{"compound": "alpha-cristobalite SiO2 (101) surface, single silanol coverage 4.9 /nm²", "system": "reaction O-Ta(NMe2)4* + O3 → O-Ta(NMe2)3(NMeCH2-OOOH)* (oxidant's insertion; following O-H* + Ta(NMe2)5 → O-Ta(NMe2)4* + HNMe2; the grafted Ta is bonded to one O of the surface), surface cell area 1.63 nm²", "method": "transition-state theory on RPBE//r2SCAN+rVV10", "remark": "not checked against measurements; a higher saddle may lie on the way; a spin crossing wasn't calculated; an electron probably moves on adsorption; its electronic state is in doubt; one determinant describes ozone poorly; the surface has already gained unpaired spins", "log10 of the rate constant in s⁻¹ from the adsorbed state at 100 °C": 4.2, "log10 of the rate constant in s⁻¹ from the adsorbed state at 200 °C": 5.8, "log10 of the rate constant in s⁻¹ from the adsorbed state at 300 °C": 6.9, "log10 of the rate constant in s⁻¹ from the adsorbed state at 400 °C": 7.6}
{"compound": "reaction Ru(cymene)(chd)* + O* → Ru(cymene)* + cyclo[CH(O)CH2CH2CHCHCH]* on Ru(10-15) precovered with 5.9 O per nm²", "system": "1.69 nm² cell, chd: 1,3-cyclohexadiene, cymene: p-cymene", "method": "RPBE//rev-vdW-DF2", "remark": "the barrier may be far too high, as the path may not begin at the reactant's lowest pose; the layer rearranges into a higher form than its reference, and a lower one may exist; the search may have missed a lower arrangement of the layer; a lower path, on which other bonds change too, may exist; the clean surface was searched harder than the layer; an earlier saddle may be higher; the clean surface's cell may differ in width; the clean surface's value is doubtful", "ΔΔE_TS (covered − clean, each vs. gas phase) [eV]": 3.29}